{"compound": "silver manganese fluoride (AgMnF₆)", "space_group": "P1̄, #2", "method": "r²SCAN+rVV10", "V/N [Å^3/atom]": 12.2}
{"compound": "lithium lanthanum germanide (Li₇LaGe₂)", "space_group": "R3̄m, #166", "system": "without spin polarization", "method": "r²SCAN+rVV10", "V/N [Å^3/atom]": 19.6}